compound  symmetry  method  result
sodium nickel oxide (Na6NiO4)  Cc  r2SCAN+U  electron density of states mass 0.23 m_e; effective density of conduction states at 300 K 2.7e+18 per cm³; distance to the next conduction band of its spin 1.05 eV; distance to the conduction bottom of the other spin 0.09 eV; hole mass 7.9 m_e; hole density of states mass 7.0 m_e
Ca-Y-In compound Ca2YIn9  P4/mmm  DFT-r2SCAN  elastic constant (C11) 77.6 GPa; elastic constant (C12) 33.1 GPa; elastic constant (C13) 32.0 GPa; elastic constant (C33) 77.4 GPa; elastic constant (C44) 29.4 GPa; elastic constant (C66) 28.7 GPa
Ca-Ir-In compound Ca3IrIn  Fmmm  DFT-r2SCAN  states at the Fermi level 0.56 per eV per atom
francium manganese fluoride (Fr3MnF6)  I4/mmm  r2SCAN+U  sizes of spin moments (with spin-orbit coupling, Mn) 3.31 μB; net spin moment (with spin-orbit coupling) 4.00 μB per formula unit